First-principles data

C15H12AuNO2 in P-1 by r2SCAN+rVV10 shifted to the HSE06 gap → onset of direct absorption at 1 per μm 3.25 eV, calculated onset above band gap 0.00 eV, onset of direct absorption at 10 per μm 3.82 eV, direct absorption at 589 nm 0.00 per μm, efficiency of an ideal solar cell 0.5 μm thick by direct absorption 2.5 %
Ti(SeO3)2 in R3 by r2SCAN+rVV10 → field gradient Vzz (Ti) -2.11 ×10²¹ V/m², field gradient's asymmetry (Ti) 0.00, quadrupole coupling size (Ti) 12.6 MHz, highest NQR line (Ti) 2.70 MHz
SrAuScTe3 in Pnma by r2SCAN+rVV10 → nearest neighbours (Au–Te) 2.77 Å, nearest neighbours (Sc–Te) 2.89 Å, nearest neighbours (Sr–Te) 3.31 Å
Ti4Ga3 in P6/mmm by DFT (r2SCAN) → shear modulus 105 GPa, Young's modulus 247 GPa, Poisson ratio 0.18, density 6.11 g/cm³, hydrostatic bulk modulus 130 GPa, universal anisotropy index 0.03